Simulation summary

antiperovskite Ca₃SnO | SevenNet-l3i5 (machine-learned potential) | lowest Γ-point phonon frequency excluding acoustic modes (imaginary reported as negative) 106.8 cm-1
SiGe [P3m1, no. 156] | DFT (PBE) | lowest Γ-point phonon frequency excluding acoustic modes (imaginary reported as negative) 57.02 cm-1
IrCuAl2 [P4/mmm] | DFT (PBE) | lowest Γ-point phonon frequency excluding acoustic modes (imaginary reported as negative) 113.5 cm-1
ZrRu3C [Pm-3m], at 2 GPa | DFT (PBEsol) | lowest Γ-point phonon frequency excluding acoustic modes (imaginary reported as negative) 166.3 cm-1
GaAlPBi [Pmm2] | DFT (PBE) | lowest Γ-point phonon frequency excluding acoustic modes (imaginary reported as negative) 59.91 cm-1
ScY₂AlO₆ [R3, no. 146] | DFT (PBEsol) | lowest Γ-point phonon frequency excluding acoustic modes (imaginary reported as negative) 156.6 cm-1
HfZr₃Se₈ [P-3m1, no. 164] | PET-OMat-S+D3(BJ) (machine-learned potential) | lowest Γ-point phonon frequency excluding acoustic modes (imaginary reported as negative) 65.80 cm-1
TiNb3Li4 [Im-3m] | r2SCAN meta-GGA | lowest Γ-point phonon frequency excluding acoustic modes (imaginary reported as negative) 37.52 cm-1
CuPt-ordered InGaP₂ [R3m, no. 160] | DFT (PBEsol) | lowest Γ-point phonon frequency excluding acoustic modes (imaginary reported as negative) 62.27 cm-1
Al₂AsSb [R3m, no. 160], -1.5% (0001) biaxial strain | PBE+D3 | lowest Γ-point phonon frequency excluding acoustic modes (imaginary reported as negative) 59.06 cm-1
Ir3Al [Pm-3m], on the lattice of Ir3In | MACE-MPA-0 (machine-learned potential) | lowest Γ-point phonon frequency excluding acoustic modes (imaginary reported as negative) 14.11 cm-1
TiCo₂Mn [Fm-3m, no. 225] | PET-OMat-S (machine-learned potential) | lowest Γ-point phonon frequency excluding acoustic modes (imaginary reported as negative) 206.1 cm-1